DFT results

Fr2Pu2O7 (C2/m) by r2SCAN+U => shortest Pu–O distance 1.81 Å, shortest Fr–O distance 3.04 Å
L12 Ni3Co by r2SCAN => mean Bader effective charge QB of Co 0.22 e, mean Bader effective charge QB of Ni -0.07 e